Q: What does DFT (LDA) give for a neutral As vacancy in Al4P3As [Pmm2] (32-atom cell)?
A: The net spin magnetic moment per cell is 0.926 μB and the largest single-site spin moment (m_max) is 0.208 μB.

Q: What does DFT-PBEsol give for Co2AgAl3 [P4/mmm]?
A: The lattice parameter a is 2.817 Å, the c is 9.689 Å, the volumetric mass density is 6.624 g/cc, the mean nearest-neighbour distance is 2.500 Å and the shortest interatomic contact is 2.430 Å.

Q: What does DFT-HSE06 give for a neutral S vacancy in C2GaSTi4 [P-6m2] (supercell size: 32 atoms, reference: pure elements) (remark: doubtful: it includes the strain energy of another functional's geometry)?
A: The defect formation enthalpy ΔH_f is 3.7 eV.

Q: What does DFT-HSE06 give for Ga4AlP3Sb2 [Cm]?
A: The calculated max. energy gap near E_F is 1.201 eV and the calculated gap between the highest occupied and lowest unoccupied levels is 1.201 eV.

Q: What does BEEF-vdW give for the (110) surface of Ti2TaZn [P4/mmm] (9.1 Å film) (remark: doubtful: it includes the strain energy of another functional's geometry)?
A: The surface formation energy is 2.0 J/m2.

Q: What does DFT-r2SCAN give for Y substituting for Ca in CaCl2 [P42/mnm] (1 in 8)?
A: The net spin magnetic moment per cell is 1 μB and the largest single-site spin moment (m_max) is 0.486 μB.

Task: estimate the DFT-r2SCAN result for neutral Ge on the Mn site (next to 8 Mn and 4 Si) in GeMn6Si [P4/mmm] (supercell of 32 atoms) (remark: doubtful: the cells may be in different spin or electronic states, so their differences needn't come from the stated change).
Answer: mean outward relaxation of the nearest neighbours around the defect 0.006 Å and largest displacement of a host atom 0.127 Å

Q: What does DFT-PBEsol give for hcp silver [P63/mmc]?
A: The electronic DOS in a window of about ±0.4 eV centered on the Fermi energy is 0.291 states/eV per atom.

Task: estimate the PBEsol+DMFT result for Pd substituting for Te in TeO3 [R-3c] (1 in 8).
Answer: largest long-lived d-shell local moment in the paramagnetic state 0.237 μB and largest instantaneous d-shell magnetic moment 1.257 μB

Q: What does vdW-DF3-opt2 give for AgScSeSrTe2(110) surface [Cmcm] (8.1 Å thin film)?
A: The valence band maximum below the vacuum level is 5.1 eV.

Task: estimate the HLE17 result for AlBiTe3 [P21/m].
Answer: m_e* 0.30 m_e

Task: estimate the DFT-PBEsol result for AuBiIn(11-20) surface [P3m1] (7.0 Å thin film).
Answer: work function Φ 4.3 eV